Computed values

Formula	Space group	Method	Remark	Result
CsBiN	C2/m, no. 12	HSE06	doubtful: it relaxed to a cell whose proportions differ from the given one's by over 8%	electronic density of states near the Fermi level (within about 0.2 eV) 0.474 states/eV per atom
FeRh2In	P4/mmm, no. 123	vdW-DF2	-	electronic density of states near the Fermi level (within about 0.2 eV) 0.809 states/eV per atom; mean carrier speed at the Fermi energy 2.445 10⁵ m/s; degree of spin polarisation around E_F -63.99 %; maximum local spin moment 3.215 Bohr magnetons